First-principles data

Formula  Space group  System  Method  Isotropic ¹³C hyperfine coupling a [MHz]  Axial ¹³C hyperfine coupling b (A∥ = a + 2b) [MHz]  Net spin on the atom (in its Voronoi cell) [electrons]
4H-SiC  P63mc  vanadium (V, which isn't a vacancy) on Si's site next to a vacancy of C, 4H polytype, charge 0, spin 1/2, on the hexagonal site of C and the hexagonal site of Si, about Cs symmetry, nucleus: C with 3 Si at 1.86 to 1.89 Å and 1 V at 2.05 Å, 2.05 Å from the atom with the most spin, mean of 2 alike  DD-PBE0 on HSE06 geometries  -19.7  -0.46  -0.013
C  Fd-3m  S on C's site next to a vacancy of C, charge -1, spin 1/2, about D3d symmetry, nucleus: C with 3 C at 1.52 to 1.55 Å and 1 S at 1.97 Å, 1.97 Å from the atom with the most spin, mean of 6 alike  PBEsol on HSE06 geometries  39.8  8.12  0.082